DFT results

amorphous SiO₂ with 4.1×10¹⁴ OH/cm², HfCl4 adsorbed on a full inhibitor layer of (3-aminopropyl)triethoxysilane (bound by APTES + H* → SiC7H18NO2* + C2H6O; 1.4 per nm²), less one molecule per cell,, cell footprint 1.45 nm² / transition-state theory on HSE06-D3(BJ)//r²SCAN+rVV10 (remark: not checked against measurements; one patch of a glass that a learned potential made; the slab has a lower form; with estimated vibrations) / Arrhenius Ea for molecular desorption at 250 °C 1.77 eV / log10(k_des/s⁻¹) for molecular desorption at 150 °C -4.1 / log10(k_des/s⁻¹) for molecular desorption at 250 °C -0.1 / log10(k_des/s⁻¹) for molecular desorption at 350 °C 2.6
clean W(110) surface, HfCl4 adsorbed on a full inhibitor layer of N,N-dimethylaniline (bound by PhNMe2 → C8H10N* + ½ H2; 2.0 per nm²), cell footprint 1.48 nm² / transition-state theory on r²SCAN+rVV10 (remark: not checked against measurements; with estimated vibrations) / Arrhenius Ea for molecular desorption at 250 °C 1.10 eV / log10(ν_des / s⁻¹) for desorption of the intact molecule at 250 °C 18.3 / log10(k_des/s⁻¹) for molecular desorption at 150 °C 5.2 / log10(k_des/s⁻¹) for molecular desorption at 250 °C 7.7 / log10(k_des/s⁻¹) for molecular desorption at 350 °C 9.4
a-Si₃N₄ with 4.3 NH₂/nm² and 4.3 NH/nm², tetraisopropoxohafnium adsorbed on a full inhibitor layer of acetic acid (bound by AcOH + NH2* → C2H3O2* + NH3; 4.3 per nm²), less one molecule per cell,, cell footprint 1.16 nm² / transition-state theory on r²SCAN+rVV10 (remark: not checked against measurements; crowded by its periodic images; one patch of a glass that a learned potential made; the slab has a lower form; with estimated vibrations) / Arrhenius Ea for molecular desorption at 250 °C 1.37 eV / log10(ν_des / s⁻¹) for desorption of the intact molecule at 250 °C 23.3 / log10(k_des/s⁻¹) for molecular desorption at 150 °C 7.0 / log10(k_des/s⁻¹) for molecular desorption at 250 °C 10.1 / log10(k_des/s⁻¹) for molecular desorption at 350 °C 12.2
clean Ru(0001) surface, MoCl5 adsorbed on a full inhibitor layer of acetylacetone (enol) (bound by Hacac → C5H7O2* + ½ H2; 2.5 per nm²), less one molecule per cell,, cell footprint 1.57 nm² / transition-state theory on rev-vdW-DF2//r²SCAN+rVV10 (remark: not checked against measurements; with estimated vibrations) / Arrhenius Ea for molecular desorption at 400 °C 2.57 eV / log10(k_des/s⁻¹) for molecular desorption at 250 °C -6.1 / log10(k_des/s⁻¹) for molecular desorption at 400 °C -0.6 / log10(k_des/s⁻¹) for molecular desorption at 550 °C 2.9